When the initial uptake of (tert-butyl)phosphine with no inhibitor on bare Si(100), with buckled dimers (p(2×2)) versus dried amorphous SiO2, with strained, exposed Si and 1.4 free OH per nm² (precursor at 10 Pa) is calculated with transition-state theory on HSE06-D3(BJ)//r²SCAN+rVV10 (no better than guessing on published processes) (remark: r2SCAN+rVV10 missed its lab check on sticking probabilities; first steps on ideal surfaces, not a film's selectivity; one patch of a glass that a learned potential made; the limits are for a further step that takes 1 s or no time; the slab has a lower form; this approach missed its lab check on selectivity; uptake on bare Si may be too low), the low end of the range for log10 of the rate of uptake on bare silicon normalised to that on dried SiO2 at 400 °C is 1.8, the low end of the range for log10 of the rate of uptake on bare silicon normalised to that on dried SiO2 at 500 °C is 0.1, the low end of the range for log10 of the rate of uptake on bare silicon normalised to that on dried SiO2 at 600 °C is -1.0, the upper limit of log10 S at 400 °C (S = uptake rate on bare Si divided by that on dried SiO2) is 6.6, the upper limit of log10 S at 500 °C (S = uptake rate on bare Si divided by that on dried SiO2) is 8.2 and the upper limit of log10 S at 600 °C (S = uptake rate on bare Si divided by that on dried SiO2) is 9.2.